hexagonal titanium diboride (TiB$_{2}$) in P6/mmm, N at a vacancy trap on the Ti sublattice, N coordinated by 2 B | DFT-r2SCAN | closest N-B contact 1.52 angstrom | N–vacancy distance (vacancy on the nearest ideal Ti site) 1.25 angstrom